crystal & space group & case & theory & remark & net moment [μB per atom] \\
\hline
HfVSn2O8 & Immm & - & HISS & - & 0.1 \\
neptunium iridium silicide NpIr2Si2 & P4/nmm & (1 0 0) surface plane, 8.2-Å-thick slab & PBEsol & not the ground state & 0.8 \\
CoSeS & P213 & (001) surface, 5.6 Å film & vdW-DF-cx & - & 0.3 \\
MnFeSi2 & P21 & (100) surface, 13.3 Å film & vdW-DF2 & - & 0.4 \\
Co8Sn intermetallic & I4/mmm & - & r²SCAN+rVV10 & - & 1.6 \\
CoPt2Ni intermetallic & - & (100)-oriented slab, ~9 Å thick ({110} of the parent tetragonal lattice), outermost Pt replaced by Ru & HSE06 & - & 1.4 \\
potassium erbium telluride KErTe2 & R-3m & - & PBEsol & - & 0.7 \\
vanadium titanium molybdenum oxide V2TiMoO8 & Immm & (0 0 1) surface plane, 9.8-Å-thick slab & r2SCAN & doubtful: the cell may not be fully relaxed & 0.3 \\
Co2Pt2Ni3 intermetallic & C2/m & - & BEEF-vdW & - & 0.9 \\
Fe4Ni & - & (10-11) film, about 8 Å thick ({733} on the underlying cubic axes) & PBEsol & - & 2.1 \\
holmium ruthenium germanide HoRu2Ge2 & I4/mmm & - & HSE06 & - & 0.8 \\
VCu2 intermetallic & I4/mmm & (1 0 0) surface plane, 8.8-Å-thick slab & r2SCAN & - & 0.3 \\
titanium manganese oxide TiMnO4 & P2/c & (0 0 1) surface plane, 9.7-Å-thick slab & r2SCAN & not the ground state & 0.5 \\
MnAl intermetallic & I41/amd & (1 0 1) surface plane, 6.6-Å-thick slab & r2SCAN & - & 1.7 \\
strontium manganese antimonide SrMnSb2 & P4/nmm & (1 0 0) surface plane, 6.5-Å-thick slab & HSE06 & not the ground state & 0.8 \\
Fe4PtPd2Ni3 intermetallic & P4mm & (1 1 0) surface plane, 7.4-Å-thick slab & HSE06 & - & 1.6 \\
Eu2PI(11-20) surface & R-3m & 8.5-Å-thick slab & r2SCAN & - & 3.5 \\
MnPtCu2 intermetallic & I4/mmm & - & r²SCAN+rVV10 & - & 1.1 \\
scandium vanadium oxide ScVO3 & Pnma & (0 0 1) surface plane, 5.0-Å-thick slab & r2SCAN & - & 0.4 \\
manganese boride MnB4 & Pnnm & - & r2SCAN & - & 0.1 \\
VP2S6 & R3 & sheet, 1 layer & TASK & - & 0.1 \\
EuHgPb & P63mc & (10-10) surface, 4.3 Å film & HSE06 & - & 2.4 \\
Mo6CoRh intermetallic & Pm-3 & - & MVS & - & 0.4 \\
cobalt zinc germanide Co2ZnGe & P4/mmm & (1 1 0) surface plane, 4.0-Å-thick slab & r2SCAN & - & 0.8 \\